DFT results

Calculations on the reaction Ru(C6H6)(chd) → C12H13Ru* + H* (by C-H scission; Ru(C6H6)(chd) = (benzene)(1,3-cyclohexadiene)ruthenium) at a full inhibitor layer of aniline (bound by aniline → C6H6N* + ½ H2; 5.4 per nm²), less one molecule per cell, on bare Cu(111) (1.48 nm² cell) with optB88-vdW//r2SCAN+rVV10 (remark: not checked against measurements; a higher saddle may lie on the way; an unconfirmed saddle) yield a transition-state energy (relative to the separated reactants) of 2.77 eV, an activation barrier (from the adsorbed state) of 3.60 eV and a shift of the transition-state energy by the inhibitor (inhibited less uninhibited surface, each at its best site) of 2.54 eV.
Calculations on the reaction [C4H9S]* + HfCl4 → Cl* + [C4H9S]HfCl3* at a full inhibitor layer of butanethiol (bound by BuSH → C4H9S* + ½ H2; 6.1 per nm²), less one molecule per cell, on clean W(110) surface (surface cell area 1.48 nm²) with r2SCAN+rVV10 (remark: not checked against measurements; the reference layer relaxed to a lower form; the top may be a constrained point on the way into the layer) yield a transition-state energy (relative to the separated reactants) of 0.21 eV.
Calculations on the reaction Hf(NMe2)4 → HfC8H24N4(H)* (in which the surface's O-H bond parts, with what it took from the surface in brackets; Hf(NMe2)4 = tetrakis(dimethylamido)hafnium) at a full inhibitor layer of CF3C2H4SH (bound by CF3C2H4SH + OH* → C3H4SF3* + H2O; 3.3 per nm²) on amorphous HfO<sub>2</sub> with 6.7 OH per 100 Å² of surface (surface cell area 1.19 nm²) with ωB97M-V//r2SCAN+rVV10 (remark: not checked against measurements; from a constrained structure, not a true saddle; one patch of a glass that a learned potential made) yield a transition-state energy (relative to the separated reactants) of -0.65 eV and an activation barrier (from the adsorbed state) of 0.24 eV.
Calculations on the reaction Mo(CO)6 → Mo(CO)5* + CO* at a full inhibitor layer of iodoethane (bound by EtI → C2H5* + I*; 1.7 per nm²) on clean TiN(100) (surface cell area 1.78 nm²) with rev-vdW-DF2//r2SCAN+rVV10 (remark: not checked against measurements; its electronic state is in doubt; the inhibitors move aside, over an unknown barrier) yield a transition-state energy (relative to the separated reactants) of -0.06 eV, an activation barrier (from the adsorbed state) of 0.99 eV, a shift of the transition-state energy by the inhibitor (inhibited less uninhibited surface, each at its best site) of 0.52 eV and a reaction energy (from the separated reactants to the adsorbed products) of -0.89 eV.
Calculations on the reaction [C8H17O3P]H* + HfCl4 → [C8H17O3P]HfCl3* + HCl at a full inhibitor layer of octylphosphonic acid (bound by OctPO3H2 + OH* → PC8H18O3* + H2O; 4.1 per nm²) on amorphous SiO<sub>2</sub> with 4.1 OH per 100 Å² of surface (surface cell area 1.45 nm²) with optB88-vdW//r2SCAN+rVV10 (remark: not checked against measurements; a higher saddle may lie on the way; from a constrained structure, not a true saddle; one patch of a glass that a learned potential made; the slab has a lower form; the top may be a constrained point on the way into the layer) yield a transition-state energy (relative to the separated reactants) of -0.12 eV.